DFT results

formula; space group; system; functional; lowest optical phonon frequency at Γ (imaginary shown as negative) [cm^-1]; mean κ_lat (T = 300 K) [W m⁻¹ K⁻¹]; κ_l,avg (300 K, no isotope scattering) [W m⁻¹ K⁻¹]
Al2PAs; Pmc21; +1% uniaxial deformation along [100]; PBEsol; 71.03; 37.39; 37.39